Computed values

Crystal; Symmetry; Case; Functional; Atomic volume [Å^3/atom]
ZrV4N5; Immm; +1.2% uniaxial strain along [100]; r2SCAN; 10